tetragonal Ga$_2$In$_6$Sr in #123, lead replacing gallium, 1-in-8 replacement by r²SCAN -> lattice constant a 4.546 Å, lattice constant c 11.42 Å, mean distance from the doped site to its nearest neighbour 2.757 Å, change in volume per atom 2.547 %